| crystal | method | free energy of segregation to grain boundaries [eV] | segregation energy at the deepest site [eV] | volume added per dissolved atom [Å³] |
|---|---|---|---|---|
| Cu(Rh) alloy at 550 K | DFT (r2SCAN) | -0.129 | -0.247 | 2.98 |